Simulation summary

RuCo4Al2Si3 (ruthenium cobalt aluminum silicide) (Amm2, no. 38); MS-B86bl (remark: doubtful: it includes the strain energy of another functional's geometry); excess enthalpy over a mechanical mixture of Cmmm RuCo4Al5 and Cmmm RuCo4Si5: -70.73 meV/atom